One He atom in amorphous SiO2 of ordinary density, built by bond switching (at one cell's bottleneck, in a ring of 7 Si and 7 O atoms, centred 2.42 Å from the nearest atom of the undisturbed glass, closest contact He to O 2.46 Å) was studied in transition-state theory on r²SCAN+rVV10 (remark: this method missed its lab check on average over such films; the glass is a bond-switching model; uncertain by an order of magnitude or more; this model of silica is too open, and so too permeable), where its log₁₀[P/(mol m⁻¹ s⁻¹ Pa⁻¹)] (that cell, dilute gas, 25 °C) equals -14.9, its log₁₀[P/(mol m⁻¹ s⁻¹ Pa⁻¹)] (that cell, dilute gas, 200 °C) equals -14.2, its log₁₀[P/(mol m⁻¹ s⁻¹ Pa⁻¹)] (that cell, dilute gas, 400 °C) equals -13.8 and its log₁₀[P/(mol m⁻¹ s⁻¹ Pa⁻¹)] (that cell, dilute gas, 900 °C) equals -13.4. Within transition-state theory on r²SCAN+rVV10, one He atom in p-OSG (SiCOH) with 2 CH3 per 3 Si (cell composition Si27C18O45H54) (remark: not checked against measurements; the glass is a bond-switching model; may be far too high, as there is hardly a barrier; uncertain by an order of magnitude or more; a real film may be far more permeable; in some cells the top is approximate, as no saddle converged) is found to have a log10 P (P in mol m⁻¹ s⁻¹ Pa⁻¹, dilute gas, 25 °C, median of 5 cells) of -11.9, a log10 P (P in mol m⁻¹ s⁻¹ Pa⁻¹, dilute gas, 200 °C, median of 5 cells) of -11.8 and a log10 P (P in mol m⁻¹ s⁻¹ Pa⁻¹, dilute gas, 400 °C, median of 5 cells) of -11.8. Within transition-state theory on r²SCAN+rVV10, one N2 molecule in organosilicate glass (SiCOH) with 25% of the bridging O atoms replaced by CH2 (Si32C16O48H32 supercell) (at one cell's bottleneck, in a ring of 9 Si, 3 C and 6 O atoms, centred 0.67 Å from the nearest atom of the undisturbed glass, closest contact N to H 2.25 Å) (remark: not checked against measurements; the glass is a bond-switching model; uncertain by an order of magnitude or more; a real film may be far more permeable) is found to have a log₁₀[P/(mol m⁻¹ s⁻¹ Pa⁻¹)] (that cell, dilute gas, 25 °C) of -33.9, a log₁₀[P/(mol m⁻¹ s⁻¹ Pa⁻¹)] (that cell, dilute gas, 200 °C) of -26.9 and a log₁₀[P/(mol m⁻¹ s⁻¹ Pa⁻¹)] (that cell, dilute gas, 400 °C) of -23.3.